PBEsol ΔSCF on r²SCAN geometries predicts that Te_As–V_Ga in ZB GaAs (charge -2, atom: As with 3 Ga at 2.42 Å, 2.2 Å from the defect) (remark: such values missed their lab check; one k-point can split like atoms by about 0.3 eV) has an As 3d binding energy shift with respect to the pristine bulk of -1.03 eV. HSE06 ΔSCF gives an As atom (bonded to 1 Al at 2.42 Å, 1 Ga at 2.45 Å and 1 In at 2.62 Å; 4.9 Å from the defect's centre; 0.7 Å into the In0.5Ga0.5As from the interface) at an O vacancy (charge 0; 1.0 Å into the amorphous Al2O3 from the interface) in a stack of Al2O3 on the As-terminated (001) face of In0.5Ga0.5As (remark: atoms' shifts narrowly missed their lab check; one small model of the interface; the alloy is an ordered stand-in; includes a wider rearrangement of the stack) a shift in the arsenic 3d core-electron binding energy from its mean inside the pristine In0.5Ga0.5As of -0.42 eV. HSE06 ΔSCF on r²SCAN geometries predicts that Pd_Ga in CuAu-I ordered In0.5Ga0.5As [P-4m2, #115] (In and Ga in alternate (001) planes (the real alloy is mostly random), charge -1, atom: As with 1 Ga at 2.42 Å, 1 Pd at 2.44 Å and 2 In at 2.63 Å, 2.4 Å from the defect) (remark: such values missed their lab check; one k-point can split like atoms by about 0.3 eV) has an As 3d binding energy shift with respect to the pristine bulk of -0.41 eV. r²SCAN ΔSCF predicts that O on As's site next to interstitial H in zinc-blende AlAs [F-43m] (charge 0, atom: As with 4 Al at 2.47 to 2.50 Å, 3.8 Å from the defect) (remark: such values missed their lab check; one k-point can split like atoms by about 0.3 eV) has an As 3d binding energy shift with respect to the pristine bulk of 0.12 eV, an As 3d BE shift due to initial-state effects, relative to the perfect lattice of 0.15 eV and a ΔE_B(As 3d) due to final-state effects (vs. the pristine host) of -0.03 eV.